| compound | system | method | remark | Al 2p3/2 XPS binding energy referred to the vacuum level of the surface before adsorption and calibrated to a single measured peak [eV] |
|---|---|---|---|---|
| OH-terminated amorphous Al$_{2}$O$_{3}$ (7.2 OH nm⁻²) | Al atom (in C6H19AlN3; bonded to 3 N, and to O of the surface) of reacted Al(NMe2)3 (turned into C6H19AlN3 (with H from the slab, on Al and O)), surface concentration Γ = 0.90 nm⁻² | PBEsol ΔSCF on r2SCAN+rVV10 geometries | its lab check passed, but had no case like this; one small patch, and a learned potential made the glass; the surface is metastable, as it has a lower form; its calibration, in a metal, may not carry over; other products may be lower | 79.05 |